* CoSb2-type rhodium diphosphide: evGW0@r2SCAN onset of strong absorption (10 per μm) 1.822 eV, reflectance at 589 nm 44.84 %, refractive index at 589 nm 4.885, extinction coefficient at 589 nm 0.888, refractive index at 193 nm 1.886, extinction coefficient at 193 nm 2.523
* orthorhombic TeSeO4 [Pmc21]: LAK onset of strong absorption (10 per μm) 4.511 eV, reflectance at 589 nm 12.98 %, refractive index at 589 nm 2.126, extinction coefficient at 589 nm 0.000, refractive index at 193 nm 2.110, extinction coefficient at 193 nm 1.306
* orthorhombic silicon mononitride [Pnnm]: r2SCAN onset of strong absorption (10 per μm) 3.657 eV, reflectance at 589 nm 15.51 %, refractive index at 589 nm 2.300, extinction coefficient at 589 nm 0.000, refractive index at 193 nm 2.193, extinction coefficient at 193 nm 0.744 [experimental value: SiN (phase not stated): refractive index 2.2 (at 1550 nm, LPCVD film, nominal composition)]
* AgScO2 [C2/m]: PBEsol onset of strong absorption (10 per μm) 2.785 eV, reflectance at 589 nm 22.17 %, refractive index at 589 nm 2.779, extinction coefficient at 589 nm 0.000, refractive index at 193 nm 1.705, extinction coefficient at 193 nm 1.170
* thortveitite-type zinc pyrovanadate: mBJ onset of strong absorption (10 per μm) 2.911 eV, reflectance at 589 nm 16.62 %, refractive index at 589 nm 2.377, extinction coefficient at 589 nm 0.000, refractive index at 193 nm 1.873, extinction coefficient at 193 nm 1.317
* tetragonal VCuAg2Te4 [P-42m]: HSE06 onset of strong absorption (10 per μm) 2.035 eV, reflectance at 589 nm 39.36 %, refractive index at 589 nm 4.215, extinction coefficient at 589 nm 0.780, refractive index at 193 nm 2.170, extinction coefficient at 193 nm 1.383
* cubic B4As3P [P-43m]: LAK onset of strong absorption (10 per μm) 3.741 eV, reflectance at 589 nm 26.20 %, refractive index at 589 nm 3.097, extinction coefficient at 589 nm 0.009, refractive index at 193 nm 3.469, extinction coefficient at 193 nm 3.994
* Sn3O4 [Pbam]: mBJ onset of strong absorption (10 per μm) 2.759 eV, reflectance at 589 nm 17.16 %, refractive index at 589 nm 2.414, extinction coefficient at 589 nm 0.027, refractive index at 193 nm 1.701, extinction coefficient at 193 nm 1.035
* orthorhombic Au4CsRbP2 [F222]: PBEsol onset of strong absorption (10 per μm) 1.310 eV, reflectance at 589 nm 39.34 %, refractive index at 589 nm 2.905, extinction coefficient at 589 nm 1.977, refractive index at 193 nm 1.541, extinction coefficient at 193 nm 1.174
* SrGe2O5 [P-1]: GW (G₀W₀@r2SCAN) onset of strong absorption (10 per μm) 5.942 eV, reflectance at 589 nm 9.121 %, refractive index at 589 nm 1.865, extinction coefficient at 589 nm 0.000, refractive index at 193 nm 2.183, extinction coefficient at 193 nm 0.234
* monoclinic Ti3PbO7 [P21/m]: evGW0@PBEsol onset of strong absorption (10 per μm) 5.349 eV, reflectance at 589 nm 14.72 %, refractive index at 589 nm 2.245, extinction coefficient at 589 nm 0.000, refractive index at 193 nm 3.088, extinction coefficient at 193 nm 1.324
* rhombohedral NbBiSr2O6 [R3], V_O[0] (4-fold site), periodic cell with 30 atoms: PBEsol onset of strong absorption (10 per μm) 3.056 eV, reflectance at 589 nm 18.84 %, refractive index at 589 nm 2.464, extinction coefficient at 589 nm 0.380, refractive index at 193 nm 1.856, extinction coefficient at 193 nm 1.343
* HgGeO3 [R-3c]: M08-HX onset of strong absorption (10 per μm) 6.893 eV, reflectance at 589 nm 9.899 %, refractive index at 589 nm 1.918, extinction coefficient at 589 nm 0.000, refractive index at 193 nm 2.211, extinction coefficient at 193 nm 0.005
* orthorhombic SnZn2GeN4 [Pmn21]: r2SCAN onset of strong absorption (10 per μm) 3.192 eV, reflectance at 589 nm 19.22 %, refractive index at 589 nm 2.531, extinction coefficient at 589 nm 0.254, refractive index at 193 nm 2.408, extinction coefficient at 193 nm 1.201
* tetragonal Cd4ZnS5 [I-4]: mBJ onset of strong absorption (10 per μm) 4.089 eV, reflectance at 589 nm 14.26 %, refractive index at 589 nm 2.214, extinction coefficient at 589 nm 0.000, refractive index at 193 nm 2.858, extinction coefficient at 193 nm 1.000
* In2Sb4O8BrCl [I4/mmm]: r2SCAN onset of strong absorption (10 per μm) 3.288 eV, reflectance at 589 nm 19.82 %, refractive index at 589 nm 2.604, extinction coefficient at 589 nm 0.035, refractive index at 193 nm 1.858, extinction coefficient at 193 nm 1.915
* orthorhombic Pb4Ca2Se3S3 [Pmmm]: N12-SX onset of strong absorption (10 per μm) 2.570 eV, reflectance at 589 nm 32.65 %, refractive index at 589 nm 3.665, extinction coefficient at 589 nm 0.044, refractive index at 193 nm 1.493, extinction coefficient at 193 nm 2.063
* orthorhombic GaAlMgGeN4 [Ima2]: r2SCAN onset of strong absorption (10 per μm) 4.079 eV, reflectance at 589 nm 15.94 %, refractive index at 589 nm 2.326, extinction coefficient at 589 nm 0.072, refractive index at 193 nm 2.814, extinction coefficient at 193 nm 0.892
* V2SeS3H2 [Pm]: HSE06+D3(BJ) onset of strong absorption (10 per μm) 2.639 eV, reflectance at 589 nm 36.95 %, refractive index at 589 nm 4.100, extinction coefficient at 589 nm 0.004, refractive index at 193 nm 1.578, extinction coefficient at 193 nm 2.547
* tetragonal Ba2Pb3SrB2N6 [I4mm]: HSE06 onset of strong absorption (10 per μm) 2.201 eV, reflectance at 589 nm 29.73 %, refractive index at 589 nm 3.351, extinction coefficient at 589 nm 0.377, refractive index at 193 nm 1.477, extinction coefficient at 193 nm 1.371
* M'-yttrium orthotantalate [P2/c]: CAM-B3LYP onset of strong absorption (10 per μm) 9.456 eV, reflectance at 589 nm 8.984 %, refractive index at 589 nm 1.856, extinction coefficient at 589 nm 0.000, refractive index at 193 nm 2.023, extinction coefficient at 193 nm 0.000
* orthorhombic AgScSrTe2Se [Cmc21]: HSE06 onset of strong absorption (10 per μm) 2.275 eV, reflectance at 589 nm 30.40 %, refractive index at 589 nm 3.437, extinction coefficient at 589 nm 0.254, refractive index at 193 nm 1.839, extinction coefficient at 193 nm 1.901
* orthorhombic CuBiSrS3 [Cmcm]: PBEsol onset of strong absorption (10 per μm) 2.024 eV, reflectance at 589 nm 35.57 %, refractive index at 589 nm 3.870, extinction coefficient at 589 nm 0.556, refractive index at 193 nm 1.468, extinction coefficient at 193 nm 2.034
* kesterite ZnCu2GeTe4: r2SCAN onset of strong absorption (10 per μm) 0.904 eV, reflectance at 589 nm 29.12 %, refractive index at 589 nm 3.115, extinction coefficient at 589 nm 0.804, refractive index at 193 nm 1.670, extinction coefficient at 193 nm 2.239
* monoclinic PbCdNaKS4 [C2]: r2SCAN onset of strong absorption (10 per μm) 2.226 eV, reflectance at 589 nm 24.45 %, refractive index at 589 nm 2.943, extinction coefficient at 589 nm 0.185, refractive index at 193 nm 2.016, extinction coefficient at 193 nm 1.415
* Sn2MgO3 [Pmn21]: AK13 onset of strong absorption (10 per μm) 2.568 eV, reflectance at 589 nm 16.95 %, refractive index at 589 nm 2.400, extinction coefficient at 589 nm 0.000, refractive index at 193 nm 1.721, extinction coefficient at 193 nm 0.868
* tetragonal rutile stannic oxide: mTASK onset of strong absorption (10 per μm) 4.850 eV, reflectance at 589 nm 8.883 %, refractive index at 589 nm 1.849, extinction coefficient at 589 nm 0.000, refractive index at 193 nm 2.020, extinction coefficient at 193 nm 0.286 [experimental value: refractive index 1.997 (tetragonal, 293 K)]
* orthorhombic Be8S7O [Imm2]: HSE06 onset of strong absorption (10 per μm) 6.126 eV, reflectance at 589 nm 14.24 %, refractive index at 589 nm 2.212, extinction coefficient at 589 nm 0.000, refractive index at 193 nm 3.148, extinction coefficient at 193 nm 0.234
* Mg3SnSTeSe2 [Cm]: OFR2 onset of strong absorption (10 per μm) 1.972 eV, reflectance at 589 nm 40.63 %, refractive index at 589 nm 4.292, extinction coefficient at 589 nm 0.956, refractive index at 193 nm 1.900, extinction coefficient at 193 nm 2.076
* trigonal AgLaS2O8 [P-3m1]: SCAN+rVV10 onset of strong absorption (10 per μm) 5.816 eV, reflectance at 589 nm 7.084 %, refractive index at 589 nm 1.725, extinction coefficient at 589 nm 0.000, refractive index at 193 nm 1.961, extinction coefficient at 193 nm 0.287
* trigonal Li3FrS2 [P-3m1]: rSCAN onset of strong absorption (10 per μm) 3.840 eV, reflectance at 589 nm 8.859 %, refractive index at 589 nm 1.848, extinction coefficient at 589 nm 0.000, refractive index at 193 nm 1.661, extinction coefficient at 193 nm 0.440
* rhombohedral V2Ta2PbO11 [R-3m]: HSE06 onset of strong absorption (10 per μm) 4.820 eV, reflectance at 589 nm 12.18 %, refractive index at 589 nm 2.072, extinction coefficient at 589 nm 0.000, refractive index at 193 nm 2.412, extinction coefficient at 193 nm 1.266